Computed values

Within PET-OMat-S (machine-learned potential), CaLaCeZn (space group I4/mmm) is found to have a volume of 32.4 Å³ per atom.